Calculated properties

We ran r2SCAN+rVV10 on the (10-13) face of K2Hg in P63/mmc, #194 and found that its work function φ is 2.3 eV.